[rev-vdW-DF2//r2SCAN+rVV10] low-cristobalite SiO2(101) carrying 4.9 single (Q³) SiOH groups per 100 Å², reaction Al-O-H* + SiCl4 → Al-O-SiCl3* + HCl (next cycle's ligand exchange; following O-H* + AlMe3 → O-AlMe2* + CH4 and then O-AlMe2* + H2O → O-AlMe(OH)* + CH4 and then O-AlMe(OH)* + H2O → O-Al(OH)2* + CH4; the grafted Al is bonded to one O and one OH of the surface), 1.63 nm² cell (remark: not checked against measurements; the starting surface has a lower form): E_ads before reaction (negative = bound) = -0.46 eV, overall reaction energy ΔE (isolated reactants → isolated products) = -0.71 eV, energy of reaction with all products still adsorbed, relative to the isolated reactants = -0.98 eV, ΔE for desorption of the volatile product = 0.27 eV